First-principles data

At the RPBE level, cubic Cu4MgY (F-43m) (remark: not checked against measurements) shows a squared Drude plasma energy of 21.0 eV².
At the DFT-r2SCAN level, hexagonal MoP (P-6m2) (remark: not checked against measurements) shows a squared Drude plasma energy (along a) of 27.0 eV² and a squared Drude plasma energy (along c) of 37.1 eV².
At the RPBE level, η2-AlCu (remark: not checked against measurements) shows a squared Drude plasma energy (xx, along a) of 35.5 eV², a squared Drude plasma energy (yy, along b) of 49.9 eV² and a squared Drude plasma energy (zz) of 46.1 eV².
At the DFT-PBEsol level, A15 Mo3Sn (Pm-3n) (remark: not checked against measurements) shows a squared Drude plasma energy of 28.0 eV².
According to DFT-r2SCAN, L12 ScAl3 (remark: not checked against measurements) has a squared Drude plasma energy of 35.2 eV².
According to DFT-PBEsol, bcc W (remark: not checked against measurements) has a squared Drude plasma energy of 60.7 eV².
At the RPBE level, orthorhombic CuS2 (Pnnm) (remark: not checked against measurements) shows a squared Drude plasma energy (along a) of 28.2 eV², a squared Drude plasma energy (along b) of 17.0 eV² and a squared Drude plasma energy (along c) of 20.1 eV².
According to DFT-r2SCAN, tetragonal Ni2CaGe2 (I4/mmm) (remark: not checked against measurements) has a squared Drude plasma energy (along a) of 28.8 eV² and a squared Drude plasma energy (along c) of 28.1 eV².
According to RPBE, beta′-ZnAg (remark: not checked against measurements) has a squared Drude plasma energy of 84.1 eV².
According to RPBE, tetragonal AgPt5Si (P4/mmm) (remark: not checked against measurements) has a squared Drude plasma energy (along a) of 33.0 eV² and a squared Drude plasma energy (along c) of 29.1 eV².
According to DFT-r2SCAN, Heusler SnNi2Mg (remark: not checked against measurements) has a squared Drude plasma energy of 42.7 eV².
According to r2SCAN + SOC, tetragonal Hf2Si (I4/mcm) (remark: not checked against measurements) has a squared Drude plasma energy (along a) of 7.59 eV² and a squared Drude plasma energy (along c) of 21.2 eV².